{"compound": "clean Y2O3(111), bixbyite (D5_3) structure", "system": "reaction Y* + SiCl4(g) → [1 Si in Y's place, with 1 Cl adsorbed]* + YCl3(g) at a top Y atom (originally bonded to 5 O), 1.94 nm² cell", "method": "HSE06-D3(BJ)//r2SCAN+rVV10", "remark": "not checked against measurements", "reaction energy of the conversion [eV]": -1.82}
{"compound": "clean In2O3(111), bixbyite (D5_3) structure", "system": "reaction In* + B(CH3)3(g) → [1 B in In's place]* + In(CH3)3(g) at a top In atom (originally bonded to 5 O), 1.78 nm² cell", "method": "RPBE//r2SCAN+rVV10", "remark": "not checked against measurements", "reaction energy of the conversion [eV]": 1.29}
{"compound": "clean MgO(100) surface", "system": "reaction Mg* + ZrCl4(g) → [1 Zr in Mg's place, with 2 Cl adsorbed]* + MgCl2(g) at a top Mg atom (originally bonded to 5 O), 1.41 nm² cell", "method": "ωB97M-V//r2SCAN+rVV10", "remark": "not checked against measurements", "reaction energy of the conversion [eV]": -1.36}
{"compound": "bare beta-Ga2O3(010)", "system": "reaction Ga* + GeCl4(g) → [1 Ge in Ga's place, with 1 Cl adsorbed]* + GaCl3(g) at a top Ga atom (originally bonded to 3 O), 1.37 nm² cell", "method": "rev-vdW-DF2//r2SCAN+rVV10", "remark": "not checked against measurements; the surface is metastable, as it has a lower form", "reaction energy of the conversion [eV]": -1.39}
{"compound": "bare amorphous Al2O3", "system": "reaction Al* + WF6(g) → [1 W in Al's place, with 3 F adsorbed]* + AlF3(g) at a top Al atom (originally bonded to 3 O), 1.11 nm² cell", "method": "ωB97M-V//r2SCAN+rVV10", "remark": "not checked against measurements; one patch of a glass that a learned potential made", "reaction energy of the conversion [eV]": -3.17}
{"compound": "clean (-111)-oriented slab of monoclinic HfO2", "system": "reaction Hf* + 2 Ga(CH3)3(g) → [2 Ga in Hf's place, with 2 CH3 adsorbed]* + Hf(CH3)4(g) at a top Hf atom (originally bonded to 6 O), 1.31 nm² cell", "method": "rev-vdW-DF2//r2SCAN+rVV10", "remark": "not checked against measurements", "reaction energy of the conversion [eV]": 3.33}
{"compound": "bare wurtzite ZnO(10-10)", "system": "reaction Zn* + B(CH3)3(g) → [1 B in Zn's place, with 1 CH3 adsorbed]* + Zn(CH3)2(g) at a top Zn atom (originally bonded to 3 O), 1.34 nm² cell", "method": "r2SCAN+rVV10", "remark": "not checked against measurements", "reaction energy of the conversion [eV]": -0.72}
{"compound": "pristine rutile TiO2(110)", "system": "reaction Ti* + 2 Ga(CH3)3(g) → [2 Ga in Ti's place, with 2 CH3 adsorbed]* + Ti(CH3)4(g) at a top Ti atom (originally bonded to 5 O), 1.15 nm² cell", "method": "HSE06-D3(BJ)//r2SCAN+rVV10", "remark": "not checked against measurements; a state may be metastable; sensitive to the slab's thickness; the new atom lies far from the old one's site", "reaction energy of the conversion [eV]": 1.74}
{"compound": "clean (01-12)-oriented α-Fe2O3 slab", "system": "reaction Fe* + NbF5(g) → [1 Nb in Fe's place, with 2 F adsorbed]* + FeF3(g) at a top Fe atom (originally bonded to 5 O), 1.35 nm² cell", "method": "ωB97M-V//r2SCAN+rVV10", "remark": "not checked against measurements", "reaction energy of the conversion [eV]": -0.33}
{"compound": "adsorbate-free hexagonal La2O3(0001) surface", "system": "reaction La* + MoF6(g) → [1 Mo in La's place, with 3 F adsorbed]* + LaF3(g) at a top La atom (originally bonded to 6 O), 1.20 nm² cell", "method": "RPBE//r2SCAN+rVV10", "remark": "not checked against measurements", "reaction energy of the conversion [eV]": -4.53}
{"compound": "amorphous SiO2 with 1.4 free OH per nm²", "system": "reaction Si* + HfCl4(g) → [1 Hf in Si's place]* + SiCl4(g) at a top Si atom (originally bonded to 4 O), 1.45 nm² cell", "method": "rev-vdW-DF2//r2SCAN+rVV10", "remark": "not checked against measurements; one patch of a glass that a learned potential made; the site is in a strained three-membered ring; the surface is metastable, as it has a lower form", "reaction energy of the conversion [eV]": 0.75}
{"compound": "clean CaO(100) surface", "system": "reaction Ca* + AlCl3(g) → [1 Al in Ca's place, with 1 Cl adsorbed]* + CaCl2(g) at a top Ca atom (originally bonded to 5 O), 1.37 nm² cell", "method": "HSE06-D3(BJ)//r2SCAN+rVV10", "remark": "not checked against measurements", "reaction energy of the conversion [eV]": -1.14}
{"compound": "clean Cr2O3(01-12) surface", "system": "reaction Cr* + BCl3(g) → [1 B in Cr's place]* + CrCl3(g) at a top Cr atom (originally bonded to 5 O), 1.32 nm² cell", "method": "HSE06-D3(BJ)//r2SCAN+rVV10", "remark": "not checked against measurements", "reaction energy of the conversion [eV]": 1.24}
{"compound": "bare CuO(111)", "system": "reaction Cu* + TiCl4(g) → [1 Ti in Cu's place, with 2 Cl adsorbed]* + CuCl2(g) at a top Cu atom (originally bonded to 3 O), 1.39 nm² cell", "method": "HSE06-D3(BJ)//r2SCAN+rVV10", "remark": "not checked against measurements; another spin state is close in energy; r2SCAN+rVV10 distorts this crystal's cell", "reaction energy of the conversion [eV]": -1.60}